Simulation summary

Cl-covered α-cristobalite SiO2(101) (Cl coverage = 4.9 nm⁻²), surface Cl atom (bonded to O of the adsorbate; 0.3 Å above the adsorbate-free surface's top heavy atom) beside reacted atomic O (turned into ClO (with Cl from the slab, on Si)), surface coverage 0.61 nm⁻² | r²SCAN+rVV10 (remark: other products may be lower) | Cl–O bond length to the adsorbate 1.69 Å